Formula, System, Method, Remark, Result
clean W(110) surface, "MoCl5 adsorbed on a full inhibitor layer of trimethoxy(phenyl)silane (bound by SiPh(OMe)3 → SiC9H13O3* + ½ H2; 1.3 per nm²), 1.48 nm² cell, gas at 10 Pa", transition-state theory on optB88-vdW//r²SCAN+rVV10, not checked against measurements; with estimated vibrations, "log10 of the equilibrium fractional coverage by the intact molecule, ignoring reactions (400 °C) 0.0"
"dried amorphous SiO2, with strained, exposed Si and 1.4 free OH per nm²", "tetrakis(ethylmethylamido)hafnium adsorbed, 1.45 nm² cell, gas at 10 Pa", transition-state theory on optB88-vdW//r²SCAN+rVV10, not checked against measurements; one patch of a glass that a learned potential made; the slab has a lower form, "log10 of the equilibrium fractional coverage by the intact molecule, ignoring reactions (250 °C) 0.0"